DFT results

the 180° domain wall on (010) in polar orthorhombic (Pca21) Zr0.750Ce0.250O2, with the tetragonal pattern reversed and the polar layers in register, which is locally Pbca, one random arrangement of 168 sites by HSE06 on r2SCAN+rVV10 geometries (remark: not checked against measurements) -> wall energy 25 mJ/m²